First-principles data

| formula | symmetry | system | functional | net magnetic moment μ [Bohr magnetons per atom] | lab value |
|---|---|---|---|---|---|
| 1T-VTe2 | P-3m1 | - | DFT (LDA) | 0.09 | - |
| LiAgFeNi3O8 | R3m | - | DFT-r2SCAN | 0.21 | - |
| VO | R-3m | -0.5% uniaxial strain parallel to [0001] | PBE+U | 0.00 | - |
| RuNbO4 | Cmmm | - | DFT-PBEsol | 0.00 | - |
| SrMnOTe | Cmcm | - | DFT-PBEsol | 0.93 | - |
| face-centered cubic Co | - | - | RPBE | 1.71 | saturation moment per atom 1.7 μB (fcc, bulk phase value) |
| ordered CrHf<sub>0.5</sub>Zr<sub>0.5</sub>N<sub>2</sub> | P2/m | using the Cr<sub>2</sub>HfTiN<sub>4</sub> cell parameters | DFT-PBE | 0.50 | - |
| hexagonal perovskite RbNiCl<sub>3</sub> | - | - | LAK | 0.40 | - |